Calculated properties

| Compound | Symmetry | Functional | Formation energy [eV per atom] |
|---|---|---|---|
| H1 La1 Mn1 Sn1 | #129 | r2SCAN+rVV10 | -0.69 |
| YRu2B2 | Fddd | r²SCAN | -0.62 |
| Ge1 Hg1 In2 Te4 | #121 | r2SCAN+rVV10 | -0.15 |
| F6 K1 Nb1 | #148 | GGA-PBE | -3.19 |